Simulation summary

We ran DD-PBE0+SOC on C15Bi2O15W3 in P-1 and found that its theoretical lowest direct bandgap is 2.975 eV.

When scandium arsenate in P2_1/c is calculated with DFT-PBEsol, the theoretical lowest direct bandgap is 1.919 eV.

We ran HSEsol on Na2CuCl3 in I4/mmm and found that its theoretical lowest direct bandgap is 3.763 eV.

When calcium squarate in I4_1/amd (uniaxial [100] strain of +1.6%) is calculated with RS-DDH, the theoretical lowest direct bandgap is 7.130 eV.

When Mg2PbZnTe4 in Pm (+0.5% uniaxial strain along [100]) is calculated with PBEsol+D3(BJ), the theoretical lowest direct bandgap is 1.432 eV.

When FrKNaP in P-3m1 is calculated with DFT-PBEsol (remark: doubtful: the gap is so narrow that the bands may be crossed or inverted), the theoretical lowest direct bandgap is 0.050 eV.

When Ba2HfSTe2Se in Immm (biaxially strained by +1.6% in the (010) plane, cell otherwise fixed) is calculated with DFT-HSE06, the theoretical lowest direct bandgap is 0.911 eV, the E_strain is 5.802 meV atom⁻¹ and the mean biaxial stress (tension positive) is 1.655 GPa.

We ran DFT-HSE06 on BaPb2Te2Se in Immm (same cell size and shape as SrPb2Te2Se) and found that its theoretical lowest direct bandgap is 1.787 eV.

We ran mTASK on Ca2ZnSeO6 in R3 (on the lattice of Ca2ZnWO6) and found that its theoretical lowest direct bandgap is 2.357 eV.

We ran rVV10 on C7H5Br2NO2 in P-1 (uniaxial [001] strain of -3%) and found that its theoretical lowest direct bandgap is 2.651 eV.

When Zn6SSeTe4 in Cm is calculated with DFT-HSE06, the theoretical lowest direct bandgap is 2.080 eV.

We ran DFT-HSE06 on 6H-silicon carbide and found that its theoretical lowest direct bandgap is 4.159 eV. When SiC (cubic, F-43m) is measured, the smallest direct gap is 6.0 eV (300 K).